According to rev-vdW-DF2, NH2CH2CH2NH2* → NH2CH2CH2NH* + H* on Al/Ni-terminated NiAl(110) (remark: this method missed its lab check) has an ETS − EIS, with the adsorbed reactant as initial state of 0.84 eV and a transition-state level on the energy profile, with the gas-phase reactant as zero of -0.70 eV.

At the RPBE//rev-vdW-DF2 level, the reaction Ru(cymene)(chd)* → Ru(cyclo[C(CH(CH3)2)CHCHC(CH2)CHCH])(chd)* + H* on Ru(0001) precovered with 0.6 cymene per nm² (1.59 nm² cell, chd: 1,3-cyclohexadiene, cymene: p-cymene) (remark: the reactant is unbound in this method, so this means little) shows an ETS − EIS, with the adsorbed reactant as initial state of 0.57 eV.

At the r2SCAN+rVV10//rev-vdW-DF2 level, the reaction CNH2* → NH2* + C* on Mo(110) (remark: the same calculation in rev-vdW-DF2 missed its lab check) shows an ETS − EIS, with the adsorbed reactant as initial state of 1.10 eV.

At the rev-vdW-DF2 level, I transfer from adsorbed SiIOC(CH3)(CHC(CH3)(O)) to the Si-terminated (011) surface of MnP-type RhSi (lattice constants b < a < c) to form SiOC(CH3)(CHC(CH3)(O))* and I* (remark: this method missed its lab check) shows an ETS − EIS, with the adsorbed reactant as initial state of 0.82 eV.